Compound  Case  Theory  Smallest distance between an tin atom and any tungsten atom [angstrom]  tin solute charge by Bader partitioning [e]  Dilation normal to the GB plane relative to the clean GB [angstrom]
Sn-decorated Σ5 (310)[001] symmetric tilt grain boundary in bcc W  substituting for W, 3.15 solute atoms per nm²  DFT-r2SCAN  2.73  -0.05  0.13